Computed values

| Crystal | Symmetry | Functional | κ_lat along the a axis at 300 K from the phonon Boltzmann equation in r2SCAN [W/m·K] | κ_lat,b (300 K, BTE, r2SCAN) [W/m·K] | Phonon thermal conductivity along the c axis at 300 K from r2SCAN Boltzmann transport calculations [W/m·K] | Mean free path above which phonons carry half of the heat at 300 K (Boltzmann transport, r²SCAN) [nm] | Isotopically pure average lattice thermal conductivity at 300 K (r2SCAN, BTE) [W/m·K] | Proportion of heat-carrying phonon scattering due to four-phonon interactions in an r2SCAN BTE calculation at 300 K [%] |
|---|---|---|---|---|---|---|---|---|
| Mg2BaCl6 | #162 | r2SCAN | 1.33 | 1.33 | 0.86 | 7.8 | 1.18 | 13.3 |
| YKSiS4 | #4 | r2SCAN | 1.50 | 1.43 | 0.66 | 14.8 | 1.18 | 10.1 |
| Ca6N3IBr2 | #164 | r2SCAN | 5.31 | 5.31 | 2.46 | 11.5 | 4.40 | 7.8 |
| Pd3Ta2Se8 | #55 | r2SCAN | 2.71 | 1.73 | 20.13 | 85.9 | 8.47 | 7.0 |
| pyrite-type CdO2 | - | r2SCAN | 9.78 | 9.78 | 9.78 | 48.0 | 9.96 | 7.0 |
| hexagonal GaYO3 | #185 | r2SCAN | 9.55 | 9.55 | 14.72 | 103.7 | 11.38 | 3.4 |
| ZnBaS2 | #62 | r2SCAN+rVV10 | 1.05 | 2.07 | 1.13 | 5.4 | 1.43 | 22.8 |
| InMgCuTe3 | #8 | r2SCAN+rVV10 | 5.74 | 7.20 | 5.52 | 113.0 | 6.29 | 18.9 |